crystal; system; theory; remark; initial-state O 1s core-level binding energy shift relative to the O average in the defect-free film [eV]; O 1s binding energy shift in the initial-state approximation, relative to the same atom without the defect [eV]
amorphous 1:3:2 indium-gallium-zinc oxide; "O atom (bonded to 2 In and 1 Ga; 3.54 Å from the defect) at interstitial H (charge +1; as a hydroxyl; nearest metals Ga at 2.4 Å, Ga at 2.5 Å, Ga at 2.5 Å, Zn at 2.6 Å and In at 3.1 Å)"; r2SCAN; "not checked against measurements; a learned potential made the glass; without the cell's charged background, about 0.2 eV higher per unit of positive charge; with the core hole its sign may differ"; 0.46; 0.12
amorphous In-Zn oxide (In:Zn = 2:1); "O atom (bonded to 3 In and 1 Zn; 2.38 Å from the defect) at an O vacancy holding one H (charge -1; as H on metal; the missing O was bonded to 4 In; nearest metals In at 2.0 Å, In at 2.2 Å, In at 2.3 Å, In at 2.6 Å and Zn at 3.5 Å)"; r2SCAN; "not checked against measurements; a learned potential made the glass; it may ionize in a larger cell; metals trap two of the electrons, and in HSE06 such forms are almost never as stable as charge +1; without the cell's charged background, about 0.2 eV higher per unit of positive charge; with the core hole its sign may differ"; 0.06; 0.06
non-crystalline In-Ga oxide of metal composition In:Ga = 2:1; "O atom (bonded to 1 In and 2 Ga; 3.96 Å from the defect) at interstitial H (charge +1; as a hydroxyl; nearest metals Ga at 2.6 Å, In at 2.7 Å, In at 2.8 Å, In at 2.8 Å and Ga at 3.1 Å)"; r2SCAN; "not checked against measurements; a learned potential made the glass; without the cell's charged background, about 0.2 eV higher per unit of positive charge; with the core hole its sign may differ"; -0.07; 0.06
non-crystalline In-Ga oxide of metal composition In:Ga = 3:1; "O atom (bonded to 3 In; 2.53 Å from the defect) at an O vacancy holding one H (charge +1; as H on metal; the missing O was bonded to 3 In and 1 Ga; nearest metals In at 2.1 Å, Ga at 2.2 Å, In at 2.2 Å, In at 2.5 Å and In at 3.4 Å)"; r2SCAN; "not checked against measurements; a learned potential made the glass; without the cell's charged background, about 0.2 eV higher per unit of positive charge; with the core hole its sign may differ"; -0.15; 0.31
amorphous 3:2:1 indium-gallium-zinc oxide; "O atom (bonded to 3 In; 2.36 Å from the defect) at interstitial H (charge -1; as a hydroxyl; nearest metals Ga at 2.4 Å, In at 2.5 Å, In at 2.8 Å, In at 3.0 Å and In at 3.6 Å)"; r2SCAN; "not checked against measurements; a learned potential made the glass; it may ionize in a larger cell; metals trap two of the electrons, and in HSE06 such forms are almost never as stable as charge +1; without the cell's charged background, about 0.2 eV higher per unit of positive charge; with the core hole its sign may differ"; -0.33; -0.20
amorphous In-Ga-Zn oxide (In:Ga:Zn = 1:4:1); "O atom (bonded to 2 In and 1 Zn; 3.17 Å from the defect) at an O vacancy (charge +2; the missing O was bonded to 1 In, 1 Ga and 1 Zn; nearest metals Ga at 2.4 Å, Zn at 2.6 Å, In at 2.6 Å, Ga at 2.8 Å and Ga at 2.9 Å)"; r2SCAN; "not checked against measurements; a learned potential made the glass; without the cell's charged background, about 0.2 eV higher per unit of positive charge; with the core hole its sign may differ"; -0.06; 0.30
non-crystalline Ga-Zn oxide of metal composition Ga:Zn = 2:1; "O atom (bonded to 1 Ga and 3 Zn; 2.94 Å from the defect) at interstitial H (charge -1; as H on metal; nearest metals Ga at 1.6 Å, Ga at 2.7 Å, Zn at 3.0 Å, Zn at 3.0 Å and Ga at 3.1 Å)"; r2SCAN; "not checked against measurements; a learned potential made the glass; usually not the lowest form at this charge; without the cell's charged background, about 0.2 eV higher per unit of positive charge; with the core hole its sign may differ"; 0.45; -0.03
amorphous 1:2:1 indium-gallium-zinc oxide; "O atom (bonded to 1 In, 1 Ga and 1 Zn; 3.01 Å from the defect) at interstitial H (charge -1; as H on metal; nearest metals Ga at 1.5 Å, Ga at 2.6 Å, Ga at 2.8 Å, Ga at 3.4 Å and Zn at 3.4 Å)"; r2SCAN; "not checked against measurements; a learned potential made the glass; usually not the lowest form at this charge; includes a lasting rearrangement of the glass; without the cell's charged background, about 0.2 eV higher per unit of positive charge; with the core hole its sign may differ"; -0.45; 0.07